{"compound": "SnTe3", "space_group": "P4/nmm", "system": "(101) slab, 8.3 Å thick", "method": "MS-PBEl", "remark": "doubtful", "near-Fermi-level density of states (DOS, window half-width ≈ 0.2 eV) [states/eV per atom]": 0.346}
{"compound": "magnesium orthovanadate (Mg3V2O8)", "space_group": "R-3m", "system": "(0001) slab, 13.7 Å thick", "method": "PBEsol", "EA [eV]": 5.63}
{"compound": "AlB2P3", "space_group": "P3m1", "system": "Ge replacing P (site 4 of 6), 1-in-18 replacement", "method": "vdW-DF-C09", "computed ε(lowest unoccupied) − ε(highest occupied) [eV]": 0.000}
{"compound": "Ce2S3O", "space_group": "Pn-3m", "method": "HSE06", "E_f [eV/atom]": -2.10}
{"compound": "Cs2Ti2Te3Se", "space_group": "P1", "method": "HSE06", "V/N [Å³/atom]": 41.9}
{"compound": "PtCu3", "space_group": "Pm-3m", "method": "rev-vdW-DF2", "near-Fermi-level density of states (DOS, window half-width ≈ 0.4 eV) [states/eV per atom]": 0.498}
{"compound": "TeP2O6F2", "space_group": "P-3", "method": "LDA", "mh* (harmonic average over directions) [mₑ]": 2.692}
{"compound": "FeAs2O", "space_group": "Pmc21", "system": "neutral As vacancy (4-fold site), periodic cell with 32 atoms", "method": "SOGGA", "computed ε(lowest unoccupied) − ε(highest occupied) [eV]": 0.000}